First-principles data

* Ti replacing Al near the interface of an amorphous Al2O3 layer on amorphous InGaZnO4, a-Al2O3 side, 0.5 Å from interface 2, site with 4 O nearest neighbors: HISS (remark: one site in one model; shallow levels aren't counted) stable charge state q for any E_F in the a-InGaZnO4 gap 1 e
* monoclinic ZrO2, Ca–Ta complex (CaZr–TaZr), charge -2, spin 1/2, about C1 symmetry, nucleus: Ca with 7 O at 2.22 to 2.43 Å, part of the defect, 3.31 Å from the atom with the most spin: DD-PBE0 on HSE06 geometries (remark: the isotropic part lacks core polarization) ⁴³Ca Fermi contact coupling -0.35 MHz, anisotropic ⁴³Ca hyperfine constant b (A∥ = a + 2b) -0.13 MHz
* S-site-doped 2H-MoS2 (P63/mmc) with an atomic ratio Sb/(S + Sb) of 2.08% (7.7×10²⁰ cm⁻³), layered bulk crystal, periodic neutral dopants, pristine r2SCAN+rVV10 cell, no SOC: TASK on r²SCAN+rVV10 geometries (remark: the same calculation in HSE06 missed its lab check) optical m* for p-type carriers 0.962 m₀, intraband plasma frequency 1.05 eV
* monoclinic HfO2, W–vacancy complex (WHf–VO), charge 0, spin 1, on the O site with 4 Hf at a mean 2.20 Å, about C1 symmetry, nucleus: Hf with 6 O at 2.02 to 2.24 Å, 3.36 Å from the atom with the most spin: HSE06 (remark: hardly checked against measurements for such a metal; the isotropic part lacks core polarization) hafnium-177 hyperfine interaction tensor eigenvalue closest to zero -9.98 MHz, intermediate-magnitude principal value of the ¹⁷⁷Hf hyperfine tensor -10.9 MHz, hafnium-177 hyperfine interaction tensor eigenvalue farthest from zero -12.2 MHz